Li₂TlSbBr₆ (#148) was studied in LDA, where its formation energy equals -1.3 eV/atom.

CaNi₃Al₂ (#191) (at p = 2 GPa) was studied in HSE06, where its volume equals 15 Å³/atom.

Within MACE-MPA-0 (machine-learned potential), ordered GeS₀.₂Se₀.₆Te₀.₂ (#160) (at p = 3 GPa) (remark: doubtful: this method may have relaxed the cell to another structure than the given one) is found to have a volume of 22 Å³/atom.

BaSrBiTaO₆ (#8) was studied in SCAN+rVV10, where its formation energy equals -2.8 eV/atom.